First-principles data

Li₅Ti₁₀VO₂₀ (lithium titanium vanadium oxide) in I-4, tetragonal by r²SCAN => volume 9.6 Å³/atom